compound & space group & case & method & remark & mean electron mass [m_e] \\
\hline
Al2Ga4P2As3Sb & Cm & - & SCAN & - & 0.14 \\
K2Pb2Si2O7 & P-3, trigonal & - & PBEsol & - & 0.55 \\
ZrHfTi2O8 & C222 & - & LDA+U & - & 0.80 \\
CaSc2CO2 & I4/mmm & - & PBEsol & - & 0.26 \\
ordered GeTe0.5Se0.5 & Pmc2_1, orthorhombic & two-dimensional (2D) nanosheet, layer count 1 & GLLB-SC & doubtful & 0.12 \\
InGaAl10As12 & Amm2, orthorhombic & - & PBEsol & doubtful & 0.32 \\
Cs2Te3 & Cmc2_1, orthorhombic & - & PW91 & - & 0.53 \\
YScAl2O6 & Imm2, orthorhombic & - & mBJ & - & 1.88 \\
LiAgTa2O6 & R32, rhombohedral & - & PBE & - & 0.62 \\
CaBe2CS & P3m1 & - & PBEsol & - & 0.60 \\
Be2BrCl3 & Cm & - & rev-vdW-DF2 & - & 0.41 \\
ZrTi3S7O & Cm, monoclinic & - & revPBE & doubtful & 1.98 \\
TiGe3As4O2 & P1, triclinic & - & PBE & doubtful & 1.00 \\
ScAl2InO6 & Cm, monoclinic & - & LDA & - & 0.46 \\
Ti2GeO6 & C2 & - & PBEsol & - & 1.79 \\
Al4GeO8 & C2/m, monoclinic & - & PBE & - & 0.41 \\
ordered Ga0.5Al1.5O3 & Cm, monoclinic & - & PBE+D3(BJ) & - & 0.36 \\
ordered Sn0.5Si0.5O2 & Immm, orthorhombic & - & PBE & - & 0.27 \\
MoSSe & Cm, monoclinic & two-dimensional (2D) nanosheet, 2 monolayers & r2SCAN+D3(BJ) & - & 0.54 \\
CsRbNa2Be2F8 & P3 & - & PBEsol & - & 0.58 \\
yttrium tantalate & P2_1, monoclinic & - & PBE & - & 1.59 \\
MnBi2Te4 & R-3m & - & PBE+D3(BJ) & doubtful: the gap is so narrow that the bands may be inverted & 0.78 \\
AlBN2 & Pmc21 & - & SCAN & - & 0.68 \\
ordered YIn0.5Ga4.5N6 & P1, triclinic & - & r2SCAN & - & 0.17 \\